At the binary-encounter-Bethe (BEB) theory on G0W0 levels//ωB97X-D3(BJ) level, gaseous Ru(dmpd)2 (name: bis(2,4-dimethylpentadienyl)ruthenium) (remark: not checked against measurements) shows a Maxwellian electron-impact ionization rate coefficient at Te = 2 eV of 2.6e-15 m³/s, a Maxwellian electron-impact ionization rate coefficient at Te = 3 eV of 1.5e-14 m³/s, a Maxwellian electron-impact ionization rate coefficient at Te = 5 eV of 7.9e-14 m³/s and a Maxwellian electron-impact ionization rate coefficient at Te = 10 eV of 3.6e-13 m³/s.